DFT results

Crystal  Symmetry  Method  Result
Cs2RbHf3Ge3SbO16  Cc, No. 9  r2SCANh  density 4.53 g/cm³; energy above competing phases 22 meV/atom
PdO2 (palladium dioxide)  Pnnm, No. 58  rev-vdW-DF2  volume 10.6 Å³ per atom